Q: What does PET-MAD-S 1.6 (machine-learned potential) give for a Ta dopant on a Nb site in CuRuNb [#107] (1-in-9 replacement)?
A: The substitution energy is -0.18 eV.

Task: estimate the r2SCAN meta-GGA result for Al2InScN4 [#12].
Answer: energy of formation -1.13 eV per atom

Q: What does DFT-LDA give for inverse perovskite TlCa3N?
A: The density of states within about 0.4 eV of the Fermi level is 0.703 states/eV per atom.

Q: What does PBEsol+SOC give for the (111) surface of Tl2ReCl6 [Fm-3m] (5.6 Å film) (remark: not the ground state; doubtful: it includes the strain energy of another functional's geometry)?
A: The surface energy is 0.04 J/m².

Q: What does HSE06+D3 give for an atomically thin sheet of NbS2Br2 [#12] (1L)?
A: The electron affinity is 3.60 eV.

Task: estimate the rVV10 result for a neutral Mo vacancy in Mo2TiWS8 [#44] (pure-element reservoirs, 24-atom supercell) (remark: doubtful: the cell, or its vacuum, may be too small for this result).
Answer: defect formation energy 5.63 eV

Q: What does HSE06 hybrid DFT give for a PbHgEu(10-10) slab [#186] (4.3 Å thin film)?
A: The theoretical band gap is 0.00 eV.

Task: estimate the r2SCAN-L result for a film, in (0001) orientation, of Co2Si3 (roughly 9 Å in thickness, outermost Si sites occupied by Ge).
Answer: work function 4.76 eV

Task: estimate the DFT (PBEsol) result for a neutral Ag vacancy (15-fold site) in Zn3Ag4 [#65] (in the zinc-rich limit, using a cell of 28 atoms).
Answer: defect formation energy 0.93 eV

Task: estimate the r2SCAN meta-GGA result for Co2Si [#62].
Answer: density of states within about 0.4 eV of the Fermi level 0.665 states/eV per atom, spin polarisation near the Fermi level -32.08 % and largest spin moment on one atom 1.076 μB

Q: What does HSE03 give for a Pd3Ta(0001) slab [#194] (11.5 Å thin film)?
A: The work function is 4.71 eV.

Q: What does r2SCAN meta-GGA give for a neutral Ni vacancy in CrPtPdNi [F222] (32-atom cell) (remark: doubtful)?
A: The density of states within about 0.4 eV of the Fermi level is 0.904 states/eV per atom, the spin polarisation near the Fermi level is -2.87 %, the net spin moment of the cell is 1.049 μB and the largest spin moment on one atom is 3.171 μB.

Q: What does PET-MAD-S 1.6+D3(BJ) (machine-learned potential) give for CdAt2 [#166]?
A: The bulk modulus is 18 GPa.

Task: estimate the HSE06 hybrid DFT result for a Ti4N3(100) slab [#139] (6.3 Å thin film).
Answer: theoretical band gap 0.00 eV

Task: estimate the HISS result for an atomically thin sheet of AsSeCl [#186] (1L) (remark: doubtful).
Answer: electron affinity 5.27 eV

Q: What does r2SCAN meta-GGA give for Al5Ti [#65]?
A: The energy of formation is -0.22 eV per atom.

Q: What does DFT-LDA give for a Bi3AsS3(010) slab [#11] (8.2 Å thin film) (remark: doubtful: it includes the strain energy of another functional's geometry)?
A: The surface energy is 0.54 J/m².

Q: What does HSE06 hybrid DFT give for Ba2HoTaO6 [I4/m] (remark: doubtful)?
A: The theoretical widest gap near the Fermi level is 5.142 eV.

Task: estimate the DFT (PBEsol) result for VNb2Ta3As3P3 [#5].
Answer: shear modulus (Hill average) 108.2 GPa, Young's modulus (Hill average) 273.4 GPa and Poisson's ratio (Hill average) 0.263

Task: estimate the HSE06 hybrid DFT result for a NaCsTe(100) slab [#129] (7.9 Å thin film).
Answer: theoretical smallest direct gap 2.299 eV

Q: What does HSE06 hybrid DFT give for CaGeO3 perovskite [#62]?
A: The theoretical smallest direct gap is 4.012 eV.

Q: What does r2SCAN meta-GGA give for Pt7CuAg6 [#38]?
A: The volume is 15.8 Å³ per atom.

Q: What does r2SCAN meta-GGA give for a Hf dopant on an Y site in CuYO3 [#62] (1-in-8 replacement) (remark: doubtful: the moment doesn't fit the electron count, so bands are partly filled on this k-mesh)?
A: The theoretical widest gap near the Fermi level is 0.316 eV and the theoretical gap between filled and empty levels is 0.000 eV.

Q: What does PET-MAD-S 1.6 (machine-learned potential) give for WIrO5 [#38]?
A: The shear modulus (Hill average) is 87.83 GPa, the Young's modulus (Hill average) is 231.1 GPa and the Poisson's ratio (Hill average) is 0.316.